{"compound": "gaseous SiI(NMe2)2", "system": "name: bis(dimethylamido)iodosilicon", "method": "binary-encounter-Bethe (BEB) theory on G0W0 levels//ωB97X-D3(BJ)", "remark": "this method missed its lab check", "peak value of the total electron ionisation cross-section Q_ion [Å²]": 26.2}